{"formula": "aqueous [CrO3(OH)]⁻", "case": "tetrahedral, singlet", "xc": "B3LYP-D4/C-PCM with no outer waters", "Cr–O(oxo) bond distance [angstrom]": 1.605, "Cr–OH bond length [angstrom]": 1.797}